{"compound": "kesterite CZSiS", "space_group": "I-4", "system": "cell parameters taken from Cu2ZnGeS4", "method": "DFT-r2SCAN", "bulk modulus [GPa]": 74}